* La2Zr2GeO9 (space group C2/m), neutral germanium on the zirconium site (Ge_Zr) (site 1 of 2), vs. pure elements, 28 atoms/cell: r²SCAN+rVV10 formation enthalpy 5.2 eV
* TaW2MoSe8 (tantalum tungsten molybdenum selenide) (space group P-6m2), neutral selenium monovacancy (V_Se) (site 1 of 4), 36-atom supercell: r²SCAN-L density of states N(E) averaged over approximately E_F ± 0.4 eV 0.275 states/eV per atom
* Bi3Te2S (space group P-3m1), tungsten dopant on a bismuth site (W_Bi) (next to 3 S), dopant: W, 16.7%: r²SCAN+rVV10 lattice parameter a 4.212 Å, c-axis lattice parameter 23.89 Å, average distance from the dopant site to its 3 nearest neighbors 2.601 Å, relative variation of the volume per atom -4.980 %
* Ru4PdSi5 (space group P4/mmm), (101) surface, 11.4 Å film: LDA theoretical bandgap 0.0 eV
* Ge7S2Te5 (space group Cm): r2SCAN lattice parameter a 7.767 Å, lattice parameter b 4.088 Å, c-axis lattice parameter 23.44 Å
* TaPt intermetallic (space group Pmma), (110) surface plane, 9.5 Å thick layer: r2SCAN average nearest-neighbour interatomic distance 2.666 Å, film thickness (nucleus to nucleus) 8.143 Å, shortest interatomic distance 2.606 Å
* GdNi2 (space group Fd-3m), Ca substituting for Gd, 25% Ca: HSE06 density of states N(E) averaged over approximately E_F ± 0.4 eV 0.450 states/eV per atom, spin polarisation near the Fermi level 46.80 %, total magnetization of the cell 20.31 μ_B, maximum atom-resolved spin moment 7.380 μ_B
* BaCa2Sn (space group Cmcm), (001) surface, 4.5 Å film: r2SCAN density of states N(E) averaged over approximately E_F ± 0.2 eV 0.979 states/eV per atom
* RbSO4F (space group P-1): BLYP theoretical widest band gap in the vicinity of the Fermi level 3.015 eV, theoretical electronic gap between occupied and empty levels 3.015 eV
* NbMoS2Se2 (space group Cm): HSE06+D3(BJ) theoretical bandgap 0.0 eV
* ordered Sn0.3Si0.7 (space group Imm2), bismuth dopant on a silicon site (Bi_Si) (site 1 of 7), substitution level 1/21: r2SCAN lattice parameter a 4.127 Å, lattice parameter b 4.131 Å, c-axis lattice parameter 29.00 Å, average distance from the dopant site to its 4 nearest neighbors 2.717 Å, relative variation of the volume per atom 2.648 %
* NaMg2AlS4 (space group I-42m), (100) surface, 12.0 Å film: WC conduction band minimum below the vacuum level 3.6 eV